Within r²SCAN+D4, Na4Mg4Sb3P (Cm) is found to have a computed max. energy gap near E_F of 0.962 eV and a computed HOMO-LUMO energy gap ΔE_HL of 0.962 eV.